Calculated properties

α-cristobalite SiO2(101) with 4.9 single silanols per nm², etch step (*NH)3SiF + H(g) → (*NH)2SiF• + *NH2 (H• breaking the Si-N back bond, from the N side; NH in place of three of the site's O neighbours), 1.63 nm² cell; r²SCAN+rVV10; ZPVE correction to the adsorption energy before reaction 0.05 eV; zero-point vibrational energy correction to the reaction energy, separated reactants to product 0.28 eV